Simulation summary

formula  symmetry  case  theory  result  measured
As1 Gd4 Ni1  P4/mcc  -  PBE+U  a 6.969 Å; length of lattice vector c 6.401 Å  -
Cs1 N6 W2  Fd-3m  at 5 GPa  DFT (PBE)  a 10.56 Å; D_calc 6.604 g/cm³; average nearest-neighbor distance 2.119 Å; smallest first-neighbour distance of tungsten 1.966 Å; maximum distance from W to its first-shell neighbors 1.966 Å; relative volume variation -5.240 %  -
VNbO4  Cmmm  -  DFT (PBEsol)  a 6.568 Å; b 6.661 Å; length of lattice vector c 2.954 Å; D_calc 5.341 g/cm³; average nearest-neighbor distance 1.971 Å; smallest first-neighbour distance of niobium 1.993 Å  -
Li2Zn3Te4  P-43m  +1.6% biaxial strain in the (111) plane  DFT (PBEsol)  a 6.205 Å; D_calc 5.011 g/cm³; average nearest-neighbor distance 2.674 Å; smallest first-neighbour distance of tellurium 2.670 Å; maximum distance from Te to its first-shell neighbors 2.699 Å; relative change in the (111) interplanar spacing -1.122 %  -
Co1 F4 In2  I4/mmm  -  DFT (r2SCAN)  a 3.993 Å; length of lattice vector c 14.51 Å; D_calc 5.232 g/cm³; average nearest-neighbor distance 2.257 Å  -
beta-brass (CuZn)  Pm-3m  at 5 GPa  DFT (PBE)  a 2.922 Å; D_calc 8.582 g/cm³; average nearest-neighbor distance 2.530 Å; smallest first-neighbour distance of zinc 2.530 Å; maximum distance from Zn to its first-shell neighbors 2.530 Å; relative volume variation -3.728 %  CuZn (CsCl type, Pm-3m) at ambient pressure: a = 2.945 Å; CuZn (zhanghengite, Pm-3m) at ambient pressure: density 8.32 g/cm³ (calculated from X-ray cell)
Cu4 In3 O8 Sc1  C2/m  +1.6% biaxial strain in the (001) plane  DFT (PBE)  a 12.01 Å; b 3.370 Å; length of lattice vector c 11.38 Å; D_calc 5.664 g/cm³; average nearest-neighbor distance 1.955 Å; smallest first-neighbour distance of scandium 2.142 Å  -
Bi1 Nb1 O6 Pb2  Pmm2  -  rVV10  a 3.983 Å; b 8.018 Å; length of lattice vector c 5.437 Å; D_calc 7.768 g/cm³; average nearest-neighbor distance 2.105 Å  -
Mg3 Mn1 O4  C2/m  -  DFT (PBEsol)  a 10.03 Å; b 2.999 Å; length of lattice vector c 5.233 Å; D_calc 4.112 g/cm³; average nearest-neighbor distance 2.109 Å; conventional unit-cell parameter β 100.2 degrees  -
In1 N7 Sc6  R-3m  at 6 GPa  DFT (PBEsol)  a 3.160 Å; length of lattice vector c 53.84 Å; D_calc 5.164 g/cm³; average nearest-neighbor distance 2.222 Å  -
RbFeZrF7  Cmcm  -  PBE+U  a 6.647 Å; b 11.19 Å; length of lattice vector c 8.339 Å  -
Pd3Ag3Sn2  Pmm2  +3% biaxial strain in the (001) plane  DFT (PBE)  a 4.878 Å; b 6.105 Å; length of lattice vector c 4.869 Å; D_calc 10.08 g/cm³; average nearest-neighbor distance 2.824 Å; smallest first-neighbour distance of tin 2.810 Å  -